Simulation summary

compound & symmetry & case & functional & remark & result \\
\hline
tetragonal BaSnO$_{2}$S & P4/mmm & - & CHGNet 0.3.0 (machine-learned potential) & - & elastic constant C44 16.02 GPa; Poisson's ratio (Hill average) 0.342; longitudinal speed of sound in a polycrystal 5.178 km/s; transverse speed of sound in a polycrystal 2.536 km/s; elastic Debye temperature 320.3 K \\
cubic Ti$_{3}$Mn & Pm-3m & - & AM05 & doubtful: the cell is unstable against strain in DFT & elastic constant C11 94.18 GPa; elastic constant C12 114.7 GPa; elastic constant C44 33.99 GPa \\
cubic RbLiTi$_{4}$O$_{8}$ & F-43m & - & MACE-MPA-0 (machine-learned potential) & - & bulk modulus 135 GPa \\
HfZr5N6 & Pmmm & +3.6% shear strain between [010] and [100] & DFT (PBEsol) & - & calculated band gap 0.00 eV \\